Simulation summary

W on Ge's site in rutile GeO2 (space group P42/mnm) (charge +1, spin 1/2, about D2h symmetry, nucleus: O with 3 Ge at 1.87 to 1.91 Å, 4.42 Å from the atom with the most spin, mean of 8 alike) was studied in DD-PBE0 on HSE06 geometries, where its isotropic ¹⁷O hyperfine constant A_iso equals -0.99 MHz, its anisotropic ¹⁷O hyperfine coupling constant b (A∥ = a + 2b) equals -0.40 MHz, its ¹⁷O quadrupolar coupling constant C_Q equals 8.02 MHz and its atomic spin population (Voronoi partitioning) equals 0.002 electrons.
Within r²SCAN, Ta at the Σ13 (431)[-111] symmetric tilt grain boundary in fcc Cu (substituting on the most open Cu site, one solute atom per 0.98 nm²) (remark: this method missed its lab check) is found to have an impurity segregation energy with respect to the substitutional position in bulk Cu (negative = attractive) of -0.81 eV.
Si2H6(ads) → SiH3SiH2(ads) + H(ads) on Si-terminated NbSi2(10-12), N(CH3)2-precovered at 3.9 nm⁻² (1.53 nm² cell) was studied in RPBE//rev-vdW-DF2 (remark: not checked against measurements; the layer rearranges into a higher form than its reference, and a lower one may exist; an adsorbed state may be short-lived; the surface itself rearranges), where its surface reaction energy ΔE, each adsorbate in its own cell equals -0.83 eV.
gaseous SiEt(NMe2) (name: (dimethylamido)(ethyl)silicon) was studied in binary-encounter-Bethe (BEB) theory on G0W0 levels//ωB97X-D3(BJ) (remark: not checked against measurements), where its total electron-impact ionization cross section Q_ion(10 eV) equals 0.670 Å², its total electron-impact ionization cross section Q_ion(12 eV) equals 1.58 Å², its total electron-impact ionization cross section Q_ion(15 eV) equals 3.52 Å², its total electron-impact ionization cross section Q_ion(20 eV) equals 7.73 Å², its total electron-impact ionization cross section Q_ion(30 eV) equals 13.6 Å² and its total electron-impact ionization cross section Q_ion(50 eV) equals 17.9 Å².
Within r2SCAN+rVV10, the reaction Si-H* + AlEt3 → Si-Et* + AlHEt2 (ligand's swap with surface hydrogen) on Si(100)-(2×1), with one H on each dimer atom (1.18 nm² cell) is found to have a ZPE correction to the activation energy relative to the adsorbed state of 0.04 eV, a ΔZPE (separated reactants → transition state) of 0.04 eV, a zero-point vibrational energy (ZPVE) correction to the adsorption energy prior to reaction of 0.00 eV and a zero-point contribution to the reaction energy, with reactants and products each at infinite separation of -0.01 eV.
Within r²SCAN, a Ga atom (neighbours O at 1.77, 1.80 and 1.82 Å; nearest metal Zn at 3.12 Å; 2.39 Å from the defect) at an O vacancy (charge +2; the missing O was bonded to 1 In, 1 Ga and 1 Zn; nearest metals Ga at 2.4 Å, Zn at 2.6 Å, In at 2.6 Å, Ga at 2.8 Å and Ga at 2.9 Å) in amorphous mixed oxide of indium, gallium and zinc in the atomic proportions 1:4:1 (remark: not checked against measurements; a learned potential made the glass; without the cell's charged background, about 0.2 eV higher per unit of positive charge; with the core hole its sign may differ) is found to have a Ga 1s XPS binding energy shift (initial-state approximation) referenced to the mean of all Ga sites in the defect-free film of 1.39 eV and a defect-induced initial-state shift in the Ga 1s binding energy of the same atom of 1.44 eV.
AlAs:Se (F-43m, [Se] = 1.4×10²¹ cm⁻³, 6.25% of the As sublattice) (periodic array of neutral dopants, at the undoped r2SCAN lattice, no spin-orbit coupling) was studied in HSE06 on r2SCAN geometries (remark: not checked against measurements), where its E(lowest split CBM level, doped) − E_CBM(undoped) equals -0.263 eV, its spectral weight of the lowest level of the split conduction band edge equals 32 %, its E(2nd-lowest split CBM level, doped) − E_CBM(undoped) equals -0.032 eV and its unfolding weight of the second CBM sublevel in order of increasing energy equals 67 %.
A surface Mo atom (bonded to 10 Mo, and to 2 F of the adsorbate; level with the adsorbate-free surface's top heavy atom; one of 2 alike) beside reacted SF4 (split into S (on Mo) and 4 × F (on Mo)) on bare Mo(110) (coverage 0.89 per nm²) was studied in r2SCAN ΔSCF on r2SCAN+rVV10 geometries (remark: its lab check passed, but had no case like this; other products may be lower), where its binding energy of the Mo 3d5/2 photoemission line (zero at the Fermi level, calibrated using one measured line) equals 227.92 eV, its Mo 3d5/2 binding energy shift relative to the substrate peak equals 0.03 eV, its Mo 3d5/2 CLS in the initial-state approximation, relative to the substrate peak equals 0.24 eV and its relaxation contribution to the Mo 3d5/2 chemical shift with respect to the substrate peak equals -0.21 eV.
Within GGA-PBEsol, Bi2 on θ-TaN(0001) terminated by a full NH layer in place of the next N (lowest heaped or upright form) (remark: an idealized termination) is found to have a minimum Bi–Bi distance within the cluster of 2.65 Å, a shortest adsorbate–H(surface) distance of 2.83 Å, a sum of the Bader charges of the cluster atoms of -0.09 e, a cluster net spin magnetic moment from Hirshfeld analysis of 0.0 μB and a binding energy of the cluster to the surface, relative to the free cluster in the same frozen geometry (positive if bound) of 0.21 eV.
a free-standing (001) film of 6 cation layers cut from polar orthorhombic (Pca21) ZrO2 (polar axis c, 1×2 cell, with 2 × (OH⁻ added on the positive face and H⁺ added on the negative face), doped with 1 Ca for Zr and 1 O vacancy per 53 Å² cell, dopants in the outermost cation layer at the polarization's negative face) was studied in r2SCAN+rVV10 (remark: not checked against measurements; includes a lasting rearrangement of the host; sensitive to the arrangement of H; the k-mesh can miss a band edge), where its ionization potential (IP) on the positive-polarization side equals 6.56 eV, its ionization potential (IP) of the negative polar face equals 6.54 eV, its electron affinity χ of the positively poled surface equals 2.66 eV, its P− surface electron affinity equals 2.64 eV and its theoretical E_gap (counting any surface states) equals 3.90 eV.
O_i–Hf_Zr in monoclinic zirconium(IV) oxide (space group P21/c, No. 14) (charge +2, atom: O with 2 O at 1.47 to 1.50 Å and 2 Zr at 2.29 to 2.60 Å, part of the defect) was studied in r2SCAN ΔSCF (remark: such values missed their lab check), where its O 1s BE shift due to initial-state effects, relative to the pristine bulk value averaged over O sites equals 6.01 eV.
Within HSE06 on r2SCAN geometries, a Ga atom (bonded to 5 O; 3.81 Å from the defect) at an O vacancy holding two H (charge +2; as one H on metal and a hydroxyl; the missing O was bonded to 2 Ga and 2 Zn; nearest metals Zn at 1.5 Å, Ga at 1.9 Å, Zn at 2.2 Å, Ga at 2.3 Å and Ga at 3.3 Å) in amorphous mixed oxide of indium, gallium and zinc in the atomic proportions 1:3:2 (remark: such values missed their lab check; a learned potential made the glass) is found to have a gallium-71 quadrupolar coupling C_Q of -21.3 MHz.
Within GGA-PBEsol, the band of the symmetric C-H stretch of CH3 bonded to O (one mode per cell) at the reacting site after the step O-H* + SiMe3(OMe) → O-SiMe2(OMe)* + CH4 on amorphous SiO2 surface carrying 4.1 × 10¹⁴ OH/cm² (1.5 nm² cell) (remark: one small patch, and a learned potential made the glass; the product may have lower forms) is found to have an avg. bond length (stretching bonds) of 1.103 Å.
N-decorated O vacancy near the interface of amorphous SiO2 on amorphous InGaZnO4 (6.3 Å into the amorphous InGaZnO4 from interface 2) was studied in r²SCAN (remark: one site in one model; an unsure charge correction; a lower structure may be missing; includes a wider rearrangement of the stack; its depth differs with its charge; not checked against measurements), where its energy of reaction for passivation, atoms referenced to N2 molecules, Fermi energy at midgap of a-InGaZnO4 (negative = exothermic) equals 1.93 eV and its E_reaction (passivation by NH3, −3/2 H2) at E_F = E_midgap of a-InGaZnO4, negative for exothermic equals 2.92 eV.
Within r2SCAN+rVV10, the band of the bend of GeH bonded to three Ge (8 modes per cell) at the reacting site after the step Ge-H* + MoO2Cl2 → Ge-MoO2Cl* + HCl on Ge(111), with one H on each top Ge atom (1.2 nm² cell) (remark: not checked against measurements; the product may have lower forms) is found to have an out-of-plane IR intensity per cell of 0.3 km/mol.
The point defect Ca_Al in monoclinic Al7BN8 (space group Cm, No. 8) (an ordered alloy, on the 4b site with 4 N neighbours at a mean 1.90 Å) was studied in DD-RSH-CAM (remark: this charge state isn't settled), where its Ca–N nearest-neighbour bond length for charge +3 equals 2.14 Å, its displacement of Ca from the lattice site in charge state +3 equals 1.05 Å, its Ca–N nearest-neighbour bond length for charge +2 equals 2.16 Å, its displacement of Ca from the lattice site in charge state +2 equals 0.89 Å, its Ca–N nearest-neighbour bond length for charge -1 equals 2.15 Å and its displacement of Ca from the lattice site in charge state -1 equals 0.06 Å.
An O atom (bonded to 4 Zn; 3.83 Å from the defect) at an O vacancy holding one H (charge -1; as H on metal; the missing O was bonded to 3 Ga; nearest metals Ga at 1.5 Å, Ga at 1.9 Å, Ga at 2.0 Å, Zn at 2.5 Å and Zn at 3.4 Å) in a-GaZnO (Ga:Zn = 1:2) was studied in HSE06 on r2SCAN geometries (remark: such values missed their lab check; a learned potential made the glass; it may ionize in a larger cell; metals trap two of the electrons, and in HSE06 such forms are almost never as stable as charge +1), where its C_Q (e²qQ/h) of ¹⁷O equals -0.72 MHz.
Within CCSD(T)//ωB97X-D3(BJ), the gas-phase dissociation SiCl(OMe)3 → Si(OMe)3 + Cl (remark: not checked against measurements) is found to have an energy required to break the bond at T = 0 K of 5.18 eV.
Within r2SCAN+rVV10 on rev-vdW-DF2 geometries, an ordered monolayer of the carboxylic acid C7H6O2 (R-COOH → RCOO* + ½ H2, R = phenyl) on bare Ta(110) (5.21 molecules per nm², 2 per cell) (remark: not checked against measurements) is found to have a WF of the uncoated surface of 5.02 eV.
Within HSE06 on r2SCAN geometries, an O atom (bonded to 1 In and 2 Ga; 3.12 Å from the defect) at an O vacancy with one H 4.1 Å away (charge +1; as H on metal; the missing O was bonded to 3 Ga; the metals nearest to the vacant site are Ga at 2.2 Å, Ga at 2.6 Å, Ga at 2.9 Å, Ga at 3.1 Å and Ga at 3.1 Å) in amorphous In-Ga oxide (In:Ga = 1:5) (remark: such values missed their lab check; a learned potential made the glass) is found to have a C_Q (e²qQ/h) of ¹⁷O of 6.19 MHz.
the gas-phase reaction WOF4(NCMe) → WOF4 + MeCN (NCMe: acetonitrile) was studied in a collision-limit estimate on ωB97M(2)//PBE0-D3(BJ) (remark: not checked against measurements), where its maximum possible log10 k∞ at 200 °C, k∞ in s⁻¹ equals 8.7, its maximum possible log10 k∞ at 300 °C, k∞ in s⁻¹ equals 10.2 and its maximum possible log10 k∞ at 400 °C, k∞ in s⁻¹ equals 11.2.
Within r2SCAN-D4/SMD//B3LYP-D4, the H3O⁺-assisted cleavage of the Si-Si bond in the silicon model cluster SiF3-SiH3 by HF in water (3 further explicit waters, etchant at 1 mol/L, its parts already together, associative path) (remark: this method missed its lab check) is found to have an overall free-energy barrier ΔG‡ (25 °C, largest climb from the reactants or any earlier minimum) of 130.1 kJ mol⁻¹ and a log10 of the reaction rate per bond in 1/s from the Eyring equation at 25 °C with the preassociated etchant complex at 1 M of -10.0.
a single Br atom interacting with a perfect free-standing monolayer of 1H-MoS2 (at the transition state for passing through) was studied in RPBE-D3(0) on r2SCAN+rVV10 geometries (remark: bonds of the sheet break open; new bonds form within the sheet; the top may be in a higher spin state), where its net spin moment equals 1 μB.
Ta diffusing interstitially in 3C-carborundum (space group F-43m, No. 216) (path: the lowest for long-range travel, charge +4) was studied in r²SCAN (remark: not checked against measurements), where its migration energy equals 2.35 eV, its ΔV_m (> 0 if the migration barrier rises under compression) equals 1.7 Å3, its rate of change of the diffusion barrier with equibiaxial tensile strain in the (001) plane, lowest value over orientations equals -109 meV/%, its strain derivative of the migration barrier for biaxial strain in the (001) plane (tensile positive), maximum over orientations equals 25 meV/%, its minimum strain derivative of the migration barrier over orientations, uniaxial stress along [110] (tensile strain positive) equals -74 meV/% and its maximum strain derivative of the migration barrier over orientations, uniaxial stress along [110] (tensile strain positive) equals 50 meV/%.